DFT results

## ZnGa4ON4 [P3m1]
HSE results
least vertical distance from the electrons' band to the next, near its edge, in HSE06, up to 5 eV: 0.70 eV

## AlGaGe2Si4Te2 [R3m, rhombohedral]
HSE results
least vertical distance from the electrons' band to the next, near its edge, in HSE06, up to 5 eV: 0.05 eV

## Ga2HgSi6Se2 [R-3m, rhombohedral]
HSE results
least vertical distance from the electrons' band to the next, near its edge, in HSE06, up to 5 eV: 0.25 eV
limited density-of-states mass of the electrons in HSE06: 1.10 mₑ

## Al4Sc2C3O3 [P-6m2, hexagonal]
HSE results
least vertical distance from the electrons' band to the next, near its edge, in HSE06, up to 5 eV: 0.12 eV
limited density-of-states mass of the electrons in HSE06: 1.54 mₑ